First-principles data

* Mn2 O6 Sn1 Zn1 [R3], opposite spins on successive (0001) layers: r2SCAN+rVV10 net magnetic moment 0.20 μB/atom
* As1 Te1 U1 [P4/nmm], +3% equibiaxial strain in (001): MACE-MPA-0 (machine-learned potential) (remark: without LO-TO splitting) highest zone-center phonon frequency 154 cm-1
* In3Y4BN8 [P3m1], at 10 GPa: PBEsol hole mass (harmonic mean over directions) 4.463 m_e
* Ga1 Pt3 Y4 [Pmm2], +1% equibiaxial strain in (001): PET-OMAD-S (machine-learned potential) volume 22.0 Å³/atom